Simulation summary

At the rev-vdW-DF2 level, Ti(N(CH3)2)2(NH2)Cl adsorbed on N/Ti-terminated TiN(100) shows a nearest surface N distance from adsorbate Ti of 1.93 Å, a shortest titanium-titanium bond from adsorbate to surface of 2.94 Å, a nearest surface Ti distance from adsorbate N of 2.21 Å, a nearest surface Ti distance from adsorbate Cl of 2.58 Å, a longest Ti–N bond in the adsorbed species of 2.19 Å and a longest C–N bond in the adsorbed species of 1.48 Å.